interstitial O at the Si-terminated NiSi2(111)/N-terminated TiN(111) coincidence interface (interfacial solute density of one atom per 0.88 nm², 7:12 surface cells in coincidence at 10.9°, TiN side strained by -2.8% and -2.8%) was studied in RPBE (remark: not checked against measurements; an idealized interface, with no sites tried inside the TiN), where its segregation energy at the most stable site, relative to an interstitial site in bulk NiSi2 (negative = favourable) equals -1.65 eV.